DFT results

formula  symmetry  system  theory  lowest zone-center optical phonon frequency (negative if imaginary) [cm^-1]
intermetallic TiCo  Pm3̄m, No. 221  +1.5% biaxial strain in the (001) plane  r2SCAN  235.5
CdZnSb₂O₇  Imma, No. 74  -  MACE-MPA-0 (machine-learned potential)  -71.20
Y2ScInN4  R3m  -  PET-OMat-S+D3(BJ) (machine-learned potential)  92.20
strontium iron oxide SrFeO₂  P4/mmm, No. 123  -  PET-OMat-S (machine-learned potential)  -209.5